{"formula": "C–Kr pair (neutral atoms, isolated)", "case": "for the lowest-energy unrestricted determinant found", "xc": "scalar-relativistic r2SCAN", "difference between the numbers of majority- and minority-spin electrons at 0.125 Å": 2, "difference between the numbers of majority- and minority-spin electrons at 0.15 Å": 2, "difference between the numbers of majority- and minority-spin electrons at 0.2 Å": 0.00, "difference between the numbers of majority- and minority-spin electrons at 0.25 Å": 0.00, "difference between the numbers of majority- and minority-spin electrons at 0.3 Å": 2, "difference between the numbers of majority- and minority-spin electrons at 0.35 Å": 4}
{"formula": "an isolated pair of neutral Ta and Tl atoms", "case": "lowest electronic state found, spin-unrestricted", "xc": "scalar-relativistic ωB97M-V", "remark": "unlike r2SCAN's", "difference between the numbers of majority- and minority-spin electrons at 1.8 Å": 2, "difference between the numbers of majority- and minority-spin electrons at 2 Å": 0.00, "difference between the numbers of majority- and minority-spin electrons at 2.2 Å": 4, "difference between the numbers of majority- and minority-spin electrons at 2.4 Å": 4}
{"formula": "Ne–Cr pair (neutral atoms, isolated)", "case": "for the lowest-energy unrestricted determinant found", "xc": "scalar-relativistic ωB97M-V", "remark": "unlike r2SCAN's", "difference between the numbers of majority- and minority-spin electrons at 1.6 Å": 4, "difference between the numbers of majority- and minority-spin electrons at 1.8 Å": 4}
{"formula": "an isolated pair of neutral Be and Ar atoms", "case": "lowest electronic state found, spin-unrestricted", "xc": "scalar-relativistic CCSD(T)", "remark": "unlike r2SCAN's", "difference between the numbers of majority- and minority-spin electrons at 0.7 Å": 0.00}
{"formula": "Xe–Re pair (neutral atoms, isolated)", "case": "for the lowest-energy unrestricted determinant found", "xc": "scalar-relativistic r2SCAN", "difference between the numbers of majority- and minority-spin electrons at 0.4 Å": 1, "difference between the numbers of majority- and minority-spin electrons at 0.45 Å": 1, "difference between the numbers of majority- and minority-spin electrons at 0.5 Å": 1, "difference between the numbers of majority- and minority-spin electrons at 0.6 Å": 1, "difference between the numbers of majority- and minority-spin electrons at 0.7 Å": 3, "difference between the numbers of majority- and minority-spin electrons at 0.8 Å": 1}
{"formula": "an isolated pair of neutral Sn and Sb atoms", "case": "lowest electronic state found, spin-unrestricted", "xc": "scalar-relativistic r2SCAN", "difference between the numbers of majority- and minority-spin electrons at 0.35 Å": 1, "difference between the numbers of majority- and minority-spin electrons at 0.4 Å": 1, "difference between the numbers of majority- and minority-spin electrons at 0.45 Å": 1, "difference between the numbers of majority- and minority-spin electrons at 0.5 Å": 1, "difference between the numbers of majority- and minority-spin electrons at 0.6 Å": 3, "difference between the numbers of majority- and minority-spin electrons at 0.7 Å": 3}
{"formula": "Ca–Te pair (neutral atoms, isolated)", "case": "for the lowest-energy unrestricted determinant found", "xc": "scalar-relativistic r2SCAN", "difference between the numbers of majority- and minority-spin electrons at 0.6 Å": 2, "difference between the numbers of majority- and minority-spin electrons at 0.7 Å": 2, "difference between the numbers of majority- and minority-spin electrons at 0.8 Å": 2, "difference between the numbers of majority- and minority-spin electrons at 0.9 Å": 2, "difference between the numbers of majority- and minority-spin electrons at 1 Å": 2, "difference between the numbers of majority- and minority-spin electrons at 1.1 Å": 2}
{"formula": "an isolated pair of neutral Cu and Rh atoms", "case": "lowest electronic state found, spin-unrestricted", "xc": "scalar-relativistic r2SCAN", "difference between the numbers of majority- and minority-spin electrons at 1.4 Å": 0.00, "difference between the numbers of majority- and minority-spin electrons at 1.5 Å": 0.00, "difference between the numbers of majority- and minority-spin electrons at 1.6 Å": 0.00, "difference between the numbers of majority- and minority-spin electrons at 1.8 Å": 2, "difference between the numbers of majority- and minority-spin electrons at 2 Å": 2, "difference between the numbers of majority- and minority-spin electrons at 2.2 Å": 2}
{"formula": "an isolated pair of neutral Y and Xe atoms", "case": "lowest electronic state found, spin-unrestricted", "xc": "scalar-relativistic ωB97M-V", "remark": "unlike r2SCAN's", "difference between the numbers of majority- and minority-spin electrons at 1.5 Å": 1}
{"formula": "Tc–Ag pair (neutral atoms, isolated)", "case": "for the lowest-energy unrestricted determinant found", "xc": "scalar-relativistic r2SCAN", "difference between the numbers of majority- and minority-spin electrons at 1.4 Å": 2, "difference between the numbers of majority- and minority-spin electrons at 1.5 Å": 4, "difference between the numbers of majority- and minority-spin electrons at 1.6 Å": 4, "difference between the numbers of majority- and minority-spin electrons at 1.8 Å": 4, "difference between the numbers of majority- and minority-spin electrons at 2 Å": 4, "difference between the numbers of majority- and minority-spin electrons at 2.2 Å": 4}
{"formula": "Ru–Rh pair (neutral atoms, isolated)", "case": "for the lowest-energy unrestricted determinant found", "xc": "scalar-relativistic r2SCAN", "difference between the numbers of majority- and minority-spin electrons at 0.8 Å": 3, "difference between the numbers of majority- and minority-spin electrons at 0.9 Å": 3, "difference between the numbers of majority- and minority-spin electrons at 1.1 Å": 1, "difference between the numbers of majority- and minority-spin electrons at 1.2 Å": 1, "difference between the numbers of majority- and minority-spin electrons at 1.3 Å": 1, "difference between the numbers of majority- and minority-spin electrons at 1.4 Å": 1}
{"formula": "Sr–Rh pair (neutral atoms, isolated)", "case": "for the lowest-energy unrestricted determinant found", "xc": "scalar-relativistic LDA", "remark": "unlike r2SCAN's", "difference between the numbers of majority- and minority-spin electrons at 0.4 Å": 3}
{"formula": "Ti–Bi pair (neutral atoms, isolated)", "case": "for the lowest-energy unrestricted determinant found", "xc": "scalar-relativistic ωB97M-V", "remark": "unlike r2SCAN's", "difference between the numbers of majority- and minority-spin electrons at 1.2 Å": 1, "difference between the numbers of majority- and minority-spin electrons at 2 Å": 1}
{"formula": "Sc–Pt pair (neutral atoms, isolated)", "case": "for the lowest-energy unrestricted determinant found", "xc": "scalar-relativistic r2SCAN", "difference between the numbers of majority- and minority-spin electrons at 0.3 Å": 5, "difference between the numbers of majority- and minority-spin electrons at 0.35 Å": 1, "difference between the numbers of majority- and minority-spin electrons at 0.4 Å": 1, "difference between the numbers of majority- and minority-spin electrons at 0.45 Å": 1, "difference between the numbers of majority- and minority-spin electrons at 0.5 Å": 3, "difference between the numbers of majority- and minority-spin electrons at 0.6 Å": 3}
{"formula": "an isolated pair of neutral Be and P atoms", "case": "lowest electronic state found, spin-unrestricted", "xc": "scalar-relativistic r2SCAN", "difference between the numbers of majority- and minority-spin electrons at 1.3 Å": 1, "difference between the numbers of majority- and minority-spin electrons at 1.4 Å": 1, "difference between the numbers of majority- and minority-spin electrons at 1.5 Å": 1, "difference between the numbers of majority- and minority-spin electrons at 1.6 Å": 1, "difference between the numbers of majority- and minority-spin electrons at 1.8 Å": 1}
{"formula": "Ru–Au pair (neutral atoms, isolated)", "case": "for the lowest-energy unrestricted determinant found", "xc": "scalar-relativistic r2SCAN", "difference between the numbers of majority- and minority-spin electrons at 1.6 Å": 3, "difference between the numbers of majority- and minority-spin electrons at 1.8 Å": 3, "difference between the numbers of majority- and minority-spin electrons at 2 Å": 3, "difference between the numbers of majority- and minority-spin electrons at 2.2 Å": 3, "difference between the numbers of majority- and minority-spin electrons at 2.4 Å": 3}
{"formula": "an isolated pair of neutral Ti and Y atoms", "case": "lowest electronic state found, spin-unrestricted", "xc": "scalar-relativistic CCSD(T)", "remark": "less sure, as one determinant describes the pair poorly; unlike r2SCAN's", "difference between the numbers of majority- and minority-spin electrons at 2 Å": 1, "difference between the numbers of majority- and minority-spin electrons at 2.2 Å": 1}
{"formula": "an isolated pair of neutral Li and Ta atoms", "case": "lowest electronic state found, spin-unrestricted", "xc": "scalar-relativistic r2SCAN", "difference between the numbers of majority- and minority-spin electrons at 0.125 Å": 4, "difference between the numbers of majority- and minority-spin electrons at 0.15 Å": 4, "difference between the numbers of majority- and minority-spin electrons at 0.2 Å": 4, "difference between the numbers of majority- and minority-spin electrons at 0.25 Å": 4, "difference between the numbers of majority- and minority-spin electrons at 0.3 Å": 4, "difference between the numbers of majority- and minority-spin electrons at 0.35 Å": 4}
{"formula": "an isolated pair of neutral Al and Mn atoms", "case": "lowest electronic state found, spin-unrestricted", "xc": "scalar-relativistic Hartree-Fock", "remark": "unlike r2SCAN's", "difference between the numbers of majority- and minority-spin electrons at 2 Å": 8, "difference between the numbers of majority- and minority-spin electrons at 2.2 Å": 8}
{"formula": "an isolated pair of neutral Xe atoms", "case": "lowest electronic state found, spin-unrestricted", "xc": "scalar-relativistic r2SCAN", "difference between the numbers of majority- and minority-spin electrons at 1.5 Å": 2, "difference between the numbers of majority- and minority-spin electrons at 1.6 Å": 2, "difference between the numbers of majority- and minority-spin electrons at 1.8 Å": 2, "difference between the numbers of majority- and minority-spin electrons at 2 Å": 0.00, "difference between the numbers of majority- and minority-spin electrons at 2.2 Å": 0.00, "difference between the numbers of majority- and minority-spin electrons at 2.4 Å": 0.00}
{"formula": "N–Hg pair (neutral atoms, isolated)", "case": "for the lowest-energy unrestricted determinant found", "xc": "scalar-relativistic r2SCAN", "difference between the numbers of majority- and minority-spin electrons at 0.2 Å": 1, "difference between the numbers of majority- and minority-spin electrons at 0.25 Å": 1, "difference between the numbers of majority- and minority-spin electrons at 0.3 Å": 1, "difference between the numbers of majority- and minority-spin electrons at 0.35 Å": 1, "difference between the numbers of majority- and minority-spin electrons at 0.4 Å": 1, "difference between the numbers of majority- and minority-spin electrons at 0.45 Å": 1}
{"formula": "an isolated pair of neutral C and Ti atoms", "case": "lowest electronic state found, spin-unrestricted", "xc": "scalar-relativistic Hartree-Fock", "remark": "unlike r2SCAN's", "difference between the numbers of majority- and minority-spin electrons at 0.4 Å": 2, "difference between the numbers of majority- and minority-spin electrons at 0.45 Å": 2, "difference between the numbers of majority- and minority-spin electrons at 0.5 Å": 2, "difference between the numbers of majority- and minority-spin electrons at 1 Å": 2, "difference between the numbers of majority- and minority-spin electrons at 1.1 Å": 2, "difference between the numbers of majority- and minority-spin electrons at 1.4 Å": 2}
{"formula": "S–Bi pair (neutral atoms, isolated)", "case": "for the lowest-energy unrestricted determinant found", "xc": "scalar-relativistic LDA", "remark": "unlike r2SCAN's", "difference between the numbers of majority- and minority-spin electrons at 0.6 Å": 1}
{"formula": "an isolated pair of neutral Ir atoms", "case": "lowest electronic state found, spin-unrestricted", "xc": "scalar-relativistic LDA", "remark": "unlike r2SCAN's", "difference between the numbers of majority- and minority-spin electrons at 0.9 Å": 2, "difference between the numbers of majority- and minority-spin electrons at 1.8 Å": 0.00}